We ran MACE-MPA-0 (machine-learned potential) on orthorhombic Lu2PtCoC2 (Pmmm) and found that its volume is 15.2 Å³/atom.